Computed values

Within WC, monoclinic ordered Mg0.5Hg0.25Zn0.25Se0.5S0.5 (space group C2, no. 5) is found to have a mean atomic volume of 24.0 Å3/atom.
rhombohedral GdCsSe2 (space group R-3m, no. 166) was studied in HISS, where its mean atomic volume equals 33.1 Å3/atom.
rhombohedral CoMgLi2N2 (space group R3m, no. 160) was studied in SOGGA (remark: not the ground state), where its mean atomic volume equals 9.2 Å3/atom.
Ni7Al (space group I4/mmm) was studied in r2SCAN meta-GGA, where its mean atomic volume equals 10.8 Å3/atom.